| formula | space group | case | method | result |
|---|---|---|---|---|
| InAlS₂ | C2/m | - | GGA-PBEsol | lowest q = 0 optical phonon frequency ν_opt (minus sign if imaginary) 44.55 1/cm |
| Ti₇In | Fm3̄m | - | PET-MAD-S 1.6 (machine-learned potential) | lowest q = 0 optical phonon frequency ν_opt (minus sign if imaginary) 109.3 1/cm |
| zinc-blende GaAs | F-43m | +6.75% shear strain between [001] and [110] | bond-order (force field) | lowest q = 0 optical phonon frequency ν_opt (minus sign if imaginary) 303.0 1/cm |
| SrCaSb₄ | P1̄ | (001) plane strained biaxially by +1% | r²SCAN | lowest q = 0 optical phonon frequency ν_opt (minus sign if imaginary) 43.33 1/cm |
| CdSiN₂ | I4̄2d | at p = 20 GPa | r2SCAN+D3(BJ)-ATM | lowest q = 0 optical phonon frequency ν_opt (minus sign if imaginary) 135.0 1/cm; average high-frequency dielectric constant 5.139; n∞ (orientational average) 2.267; birefringence (ne − no) -0.057 |
| Ta6NiPt3 | Amm2 | +1.5% biaxial strain in the (100) plane, other dimensions held | r²SCAN | lowest q = 0 optical phonon frequency ν_opt (minus sign if imaginary) 25.09 1/cm |
| Mg₂Zn₃CdS₂Se₄ | P1 | (100) plane strained biaxially by -4.5% | HSE | lowest q = 0 optical phonon frequency ν_opt (minus sign if imaginary) 48.86 1/cm |
| PbPtWO₆ | P312 | - | GGA-PBEsol | lowest q = 0 optical phonon frequency ν_opt (minus sign if imaginary) 58.64 1/cm; average high-frequency dielectric constant 6.944; n∞ (orientational average) 2.635 |